Computed values

formula & symmetry & method & result \\
\hline
Ag3GaAl & Cmcm & r2SCAN meta-GGA & color coordinate L* 88; CIE a* 1; yellowness (b*) 1; chroma in the CIE L*a*b* colour space 2 \\
YAg$_{4}$Si$_{2}$ & Cmmm & r2SCAN meta-GGA & ε$_{1}$ at 633 nm -4.5; imaginary part of the dielectric constant at a wavelength of 633 nm 10 \\
Ra$_{2}$PuS$_{6}$ & P4$_{2}$/nmc & r²SCAN+rVV10 & highest spin moment in any atom-centred sphere 4.08 Bohr magnetons \\
Rb$_{2}$PuBr$_{6}$ & P2$_{1}$/c & r²SCAN+U & occupation n_4p per Rb atom 6.0; DOS-weighted average of E − E$_{VBM}$ over occupied Rb 4p states -9.24 eV; occupation n_6d per Pu atom 2.3; occupation n_5f per Pu atom 4.9; DOS-weighted average of E − E$_{VBM}$ over occupied Pu 5f states -1.64 eV; occupation n_4p per Br atom 5.4 \\
RbCaScCl$_{6}$ & P$\bar{3}$1c & r²SCAN+rVV10 shifted to the HSE06 gap & n$_{⊥c}$ (λ = 589 nm) 1.67; n$_{c}$(589 nm) 1.65 \\
MgIn15Bi4 & P4/mmm & r²SCAN+rVV10 & bare intraband plasma frequency ħω_p 6.11 eV; smallest principal Drude plasma energy ħω_p 4.49 eV; lowest plasmon frequency 11.34 eV; plasmonic quality factor −ε$_{1}$/ε$_{2}$ at 633 nm 1.3; solar energy absorption of an opaque layer 17 %; T$_{vis}$ of a 10 nm film 14 % \\
TaNbGaB & P$\bar{3}$m1 & r2SCAN meta-GGA & ρλ figure of merit along the worst transport axis 25.1 ×10⁻¹⁶ Ω m² \\
ThCu$_{5}$In & Pnma & r2SCAN meta-GGA & occupation n_6d per Th atom 3.2; E$_{F}$-referenced center of mass of the occupied Th 6d partial DOS -2.92 eV; occupation n_5f per Th atom 0.6; E$_{F}$-referenced center of mass of the occupied Th 5f partial DOS -1.91 eV; occupation n_3d per Cu atom 9.7; E$_{F}$-referenced center of mass of the occupied Cu 3d partial DOS -3.17 eV \\
LaSc$_{3}$Ni$_{8}$ & P3m1 & r2SCAN meta-GGA & plasma frequency 2.35 eV; rms electron group velocity at E$_{F}$ 2.07 ×10⁵ m/s; ρ$_{0λ}$ product 20.4 ×10⁻¹⁶ Ω m²; smallest principal plasma frequency 1.99 eV; ω$_{p}$,max 2.94 eV; best-axis ρλ 13.7 ×10⁻¹⁶ Ω m² \\
YRhGe3 & I4mm & r2SCAN meta-GGA & E$_{form}$ -0.65 eV/atom \\
Cu$_{4}$Au$_{5}$Zn$_{4}$ & I4/m & r2SCAN meta-GGA & stiffness coefficient c$_{11}$ 158 GPa; stiffness coefficient c$_{12}$ 121 GPa; stiffness coefficient c$_{13}$ 125 GPa; stiffness coefficient c$_{33}$ 155 GPa; stiffness coefficient c$_{44}$ 54.5 GPa; stiffness coefficient c$_{66}$ 32.8 GPa \\
Ca$_{12}$Au$_{6}$Al & Im$\bar{3}$ & r2SCAN meta-GGA & average volume per atom 29.6 Å^3/atom \\
TiPtP & Pnma & r2SCAN meta-GGA & DOS at E$_{F}$ with SOC 0.23 per eV per atom; E$_{coh}$ (SOC) 5.37 eV/atom \\
K3Bi3NpS8 & R-3m & r²SCAN+rVV10 & VB1–VB2 splitting in the spin channel of the VBM 0.19 eV \\
Pd$_{4}$Pt$_{5}$Zn & P4/mmm & r2SCAN meta-GGA & color coordinate L* 88; CIE a* 0.00; yellowness (b*) 4; chroma in the CIE L*a*b* colour space 4 \\
Nb$_{5}$Ru$_{4}$Si$_{4}$ & I4/m & r2SCAN meta-GGA & absorption cross section per unit volume of a small sphere in water from 400 to 700 nm 11 μm²/μm³; absorption cross section per unit volume of a small sphere in water from 700 to 1350 nm 3.7 μm²/μm³ \\